Computed values

Q: What does DFT-PBEsol give for Fe substituting for Cr in Sr3CrN3 in P63/m (1 in 4)?
A: The density of electronic states g(E) within roughly 0.4 eV on either side of the Fermi level is 0.312 states/eV per atom, the spin polarisation in the vicinity of the Fermi level is -5.43 %, the total magnetization of the cell is 1.911 Bohr magnetons and the largest local magnetic moment (spin contribution) is 1.509 Bohr magnetons.